First-principles data

Q: What does PBE0 give for Al5P3As2 [R3m]?
A: The theoretical maximum gap around the Fermi energy is 2.725 eV and the theoretical occupied-unoccupied gap is 2.725 eV.

Task: estimate the HSE result for neutral antisite scandium on the aluminum sublattice in ScGa2AlN4 [P-42m] (simulation box of 32 atoms).
Answer: theoretical maximum gap around the Fermi energy 3.860 eV and theoretical occupied-unoccupied gap 3.860 eV

Task: estimate the r²SCAN result for a neutral Pt-on-Se antisite in SnPtS2Se2 [P2/m] (24-atom cell).
Answer: theoretical maximum gap around the Fermi energy 1.005 eV and theoretical occupied-unoccupied gap 1.005 eV

Q: What does GGA-PBE give for a neutral vacant selenium site (site 2 of 6) in InGaAl2Se6 [P1] (simulation box of 30 atoms)?
A: The theoretical maximum gap around the Fermi energy is 1.050 eV and the theoretical occupied-unoccupied gap is 1.050 eV.